Simulation summary

full-Heusler MnCo₂Ge, Ti-on-Ge substitution, 1 in 8 | PBEsol | density of states within about 0.4 eV of the Fermi energy: 0.409 states/eV per atom | spin polarization near the Fermi level: 65.13 % | total magnetic moment per cell: 40 Bohr magnetons | largest on-site spin moment: 3.101 Bohr magnetons
Ca₆MgGa (C2/m), Zn-on-Ga substitution, 1 in 4 | HSE06 | density of states within about 0.4 eV of the Fermi energy: 0.676 states/eV per atom